Simulation summary

1. magnesium cadmium zinc oxide Mg3Cd2Zn3O8 (space group Cm, No. 8), Cl_{O} defect (site 4 of 8), 1 out of 16: hybrid DFT (HSE06) (remark: doubtful: it includes the strain energy of another functional's geometry) substitution energy 3.03 eV
2. aluminum zirconium carbide Al4Zr2C5 (space group R-3m, No. 166), Cl_{C} defect (next to 3 Al and 3 Zr), 1 out of 20: DFT (r2SCAN) substitution energy -0.07 eV
3. strontium gold silicide SrAuSi (space group P-6m2, No. 187), Cd_{Au} defect, 1 out of 8: hybrid DFT (HSE06) substitution energy 0.85 eV
4. LaPtBN (space group P4/nmm, No. 129), Y_{La} defect, 1 out of 8: DFT (r2SCAN) substitution energy -0.05 eV
5. MgZn7S7Te (space group P1, No. 1), Sb_{Zn} defect (site 3 of 7), 1 out of 14: DFT-LDA (remark: doubtful: it includes the strain energy of another functional's geometry) substitution energy 2.73 eV
6. Ti-Ta-Ru-Co compound TiTaRuCo (space group Pmmm, No. 47), W_{Ta} defect, 1 out of 8: WC (remark: doubtful: it includes the strain energy of another functional's geometry) substitution energy 1.00 eV
7. ZnSbI (space group C2/c, No. 15), Ag_{Zn} defect, 1 out of 10: HSE06+D3(BJ) substitution energy 1.02 eV
8. Ti-Nb compound Ti13Nb3 (space group Amm2, No. 38), Ta_{Ti} defect (site 1 of 7), 1 out of 26: BEEF-vdW (remark: doubtful: it includes the strain energy of another functional's geometry) substitution energy 0.09 eV